Simulation summary

Compound & Symmetry & Functional & Remark & Formation energy from the elements [eV per atom] & observed \\
\hline
HfTa2C3 & I4/mmm & vdW-DF-cx & doubtful: it includes the strain energy of another functional's geometry & -0.8 & - \\
lanthanum aluminum oxide (LaAlO$_{3}$) & C2/m, no. 12 & SevenNet-l3i5 (machine-learned potential) & - & -3.2 & La2Al2O6 (R-3c): formation enthalpy = -3588 kJ/mol (298 K) \\
PdPtGeSi & Pm & AM05 & doubtful: it includes the strain energy of another functional's geometry & -0.6 & - \\
NbW3Te8 & Pm & PBE+D3(BJ) & - & -0.2 & - \\